Computed values

non-crystalline InGaZnO₄, O atom (bonded to 2 Ga and 2 Zn at 1.88 to 2.08 Å), pristine structure from quench run 4 | r2SCAN with semicore states (remark: such values missed their lab check; a learned potential made the glass) | quadrupole coupling C_Q of ¹⁷O: 2.31 MHz